Calculated properties

zinc blende GaP, Cd(Ga)-Vac(P) complex, charge -2, atom: Ga with 3 P at 2.41 to 2.51 Å and 1 Cd at 2.74 Å, 2.1 Å from the defect
functional: r²SCAN
ground-state q_Bader(Ga): 0.44 e
change in Ga Bader charge relative to the perfect crystal: -0.36 e

hydroxylated β-Ga2O3(010), with 5.8 terminal OH and 5.8 bridging OH per nm², surface Ga atom (bonded to 5 O, and to O of the adsorbate; 1.8 Å below the adsorbate-free surface's top heavy atom) beside the adsorbed product of the step O-GaMe2* + O3 → O-GaMe(OOOMe)* (earlier: GaMe3 binds at O-H and loses Me as CH4), coverage 0.73 per nm²
functional: r²SCAN on r²SCAN+rVV10 geometries
remark: the product may have lower forms
Bader atomic charge q(Ga) in the electronic ground state: 2.00 e
q_Bader(Ga) with the core hole (hole charge included): 2.40 e